Simulation summary

When W3S2Te4 (space group P3m1, no. 156) is calculated with rev-vdW-DF2, the formation energy is -0.3 eV per atom.